Compound; Symmetry; Case; Functional; Remark; Result
Cu₆BiO₈; Fm-3m; neutral copper self-interstitial, simulation box of 30 atoms; LDA; -; density of states within about 0.4 eV of the Fermi energy 0.569 states/eV per atom
Pt₂NiAgCu₈; P2/m; -; HSE06; -; density of states within about 0.4 eV of the Fermi energy 0.279 states/eV per atom
VPd₄Ni₃Ge₄; Amm2; neutral palladium monovacancy (next to 5 Ge, 3 Ni, 4 Pd and 1 V), simulation box of 36 atoms; r²SCAN; -; "density of states within about 0.4 eV of the Fermi energy 0.466 states/eV per atom; spin polarization near EF -4.59 %; net spin magnetic moment per cell 8.999 μ_B; max. atomic spin moment ms 1.898 μ_B"
Sr₃Ga₂Al₂; C2/m; -; r²SCAN; -; density of states within about 0.4 eV of the Fermi energy 0.537 states/eV per atom
Mg2Si; Pnma; Ca substituting for Mg (13-fold site), 1 in 32; HSE06; -; density of states within about 0.4 eV of the Fermi energy 0.130 states/eV per atom
MgLaPt; P4/nmm; iridium atom occupying a platinum lattice site, 1/8 substitution; SCAN; -; density of states within about 0.4 eV of the Fermi energy 0.626 states/eV per atom
Ag₅Pb₂O₆; P-31m; aluminum atom occupying a lead lattice site, 1/4 substitution; revTPSS; -; density of states within about 0.4 eV of the Fermi energy 0.074 states/eV per atom
Zr₃AlC; Cmcm; sodium atom occupying a zirconium lattice site (15-fold site), 1/18 substitution; HSE06; -; density of states within about 0.4 eV of the Fermi energy 0.467 states/eV per atom
ScRh4Ga3; R-3m; Ni substituting for Rh (8-fold site), 1 in 16; r²SCAN; -; density of states within about 0.4 eV of the Fermi energy 0.348 states/eV per atom
Ni₄CuSe₈; F-43m; -; r2SCAN+rVV10; -; density of states within about 0.4 eV of the Fermi energy 0.552 states/eV per atom
TiWCr₂N₂; P4mm; -; vdW-DF-cx; -; density of states within about 0.4 eV of the Fermi energy 0.420 states/eV per atom
Ba₄Ca₃Mg; P4/mmm; neutral hydrogen interstitial, simulation box of 32 atoms; PBEsol; -; density of states within about 0.4 eV of the Fermi energy 1.361 states/eV per atom
Sc₃Ni₇B₂; C2/m; neutral nitrogen interstitial, simulation box of 36 atoms; OFR2; -; density of states within about 0.4 eV of the Fermi energy 0.538 states/eV per atom
HfTaPd₆; P6₃/mmc; neutral tantalum monovacancy, simulation box of 48 atoms; PBEsol; -; density of states within about 0.4 eV of the Fermi energy 0.244 states/eV per atom
TiTa₂Sb; P4₂/mmc; -; MS-PBEl; -; density of states within about 0.4 eV of the Fermi energy 0.982 states/eV per atom
Nb₂WTiSi₄; Pmm2; -; r²SCAN; -; density of states within about 0.4 eV of the Fermi energy 0.476 states/eV per atom
EuCdSn; P6₃mc; magnesium atom occupying a tin lattice site, 1/12 substitution; PBEsol; doubtful; density of states within about 0.4 eV of the Fermi energy 2.557 states/eV per atom
MnNi₅Se₈; I-4m2; copper atom occupying a nickel lattice site (6-fold site), 1/10 substitution; BEEF-vdW; -; "density of states within about 0.4 eV of the Fermi energy 0.628 states/eV per atom; spin polarization near EF -11.05 %; net spin magnetic moment per cell 1.649 μ_B; max. atomic spin moment ms 2.082 μ_B"
Ti₅Sn₃; P6₃/mcm; antimony atom occupying a tin lattice site, 1/12 substitution; LAK; -; density of states within about 0.4 eV of the Fermi energy 0.799 states/eV per atom
Ta₂Co₃Au₂; R-3m; neutral gold monovacancy, simulation box of 28 atoms; r²SCAN; doubtful: the cells may be in different spin or electronic states, so their differences needn't come from the stated change; density of states within about 0.4 eV of the Fermi energy 0.538 states/eV per atom
Nb2Ni9Cu; P4/mmm; W substituting for Nb, 1 in 8; PBEsol; -; density of states within about 0.4 eV of the Fermi energy 0.634 states/eV per atom
Au5Cu7; C2/m; neutral Cu vacancy (site 3 of 4), 36-atom cell; r2SCAN+D3(BJ)-ATM+SOC; -; density of states within about 0.4 eV of the Fermi energy 0.294 states/eV per atom
U4ReOsAl6; P-3m1; -; rVV10; -; "density of states within about 0.4 eV of the Fermi energy 1.517 states/eV per atom; spin polarization near EF 40.18 %; max. atomic spin moment ms 1.828 μ_B"
Y₃NiIn₃Si₂; P31m; neutral yttrium self-interstitial, simulation box of 27 atoms; r²SCAN; -; density of states within about 0.4 eV of the Fermi energy 0.494 states/eV per atom